{"formula": "H/Ge(100)-(2×1) with H-Ge-Ge-H dimers", "case": "etch step (*Ge)2(*GeH)GeH + HF(g) + HF(g) → (*Ge)2(*GeH)GeF + HF(g) + H2(g) (HF replacing H, with a second HF as the proton's relay), 1.28 nm² cell", "xc": "r²SCAN+rVV10", "remark": "this method missed its lab check on barriers", "energy barrier from the adsorbed reactants to the transition state [eV]": 1.12, "E(TS) − E(separated reactants) [eV]": 0.50, "ΔE‡_rev (adsorbed products → TS) [eV]": 1.48}
{"formula": "gas-phase reaction MoCl4(PMe3)2 + SiH4 → MoHCl3(PMe3)2 + SiH3Cl", "xc": "ωB97M(2)//PBE0-D3(BJ)", "remark": "not checked against measurements; oxidative addition wasn't searched", "single-step enthalpy of the transition state relative to separated reactants at 298 K [kJ mol⁻¹]": 145.2}
{"formula": "an isolated pair of neutral Li and Ta atoms", "case": "lowest electronic state found, relative to the separate atoms", "xc": "scalar-relativistic r²SCAN", "remark": "not checked against measurements", "interaction energy at a separation of 0.4 Å [eV]": 688.0, "interaction energy at a separation of 0.45 Å [eV]": 493.6, "interaction energy at a separation of 0.5 Å [eV]": 360.6, "interaction energy at a separation of 0.6 Å [eV]": 203.1}
{"formula": "zinc-blende gallium arsenide", "case": "carbon at an interstitial site (C_{i}), charge 0, spin 1, about Cs symmetry", "xc": "DD-PBE0 on HSE06 geometries", "summed spin population Σρ(As) [electrons]": 0.97, "summed spin population Σρ(C) [electrons]": 0.74, "summed spin population Σρ(Ga) [electrons]": 0.29}
{"formula": "m-hafnium oxide", "case": "silicon-copper pair (Si_{Hf}–Cu_{i}), charge +1, C1 symmetry", "xc": "HSE06 at r²SCAN's lattice", "remark": "the structure may be metastable in r2SCAN", "shortest Si–O bond length at the defect [Å]": 1.662}
{"formula": "non-crystalline SiO2 with 4.1 surface OH groups per square nanometer", "case": "tricarbonyl(1,3-cyclohexadiene)ruthenium adsorbed on a full inhibitor layer of (dimethylamino)trimethylsilane (bound by SiMe3(NMe2) + H* → SiC3H9* + C2H7N; 2.8 per nm²), less one molecule per cell,, 1.45 nm² cell", "xc": "transition-state theory on optB88-vdW//r²SCAN+rVV10", "remark": "not checked against measurements; one patch of a glass that a learned potential made; the slab has a lower form; with estimated vibrations", "Arrhenius activation energy of molecular desorption at 250 °C [eV]": 0.78, "base-10 logarithm of the rate constant for desorption of the intact molecule in s⁻¹ at 150 °C": 8.7, "base-10 logarithm of the rate constant for desorption of the intact molecule in s⁻¹ at 250 °C": 10.5, "base-10 logarithm of the rate constant for desorption of the intact molecule in s⁻¹ at 350 °C": 11.7}
{"formula": "gas-phase reaction Al(N(CH3)2)2(dmap) → Al(CH3N(CH2)CH2CH(CH3)O)(N(CH3)2) + HN(CH3)2", "case": "dmap: 1-dimethylamino-2-propoxide", "xc": "transition-state theory on PBE0-D3(BJ) with Lindemann falloff", "remark": "the same calculation in ωB97M-V missed its lab check on main-group rates; the saddle lies below the separated products", "log10 of the rate constant in s⁻¹ at 300 °C in 100 Pa of N2": -1.9}
{"formula": "gaseous WF2⁺", "case": "cation of: tungsten difluoride", "xc": "ωB97M-V//ωB97X-D3(BJ)", "multiplicity of the electronic ground state": 4}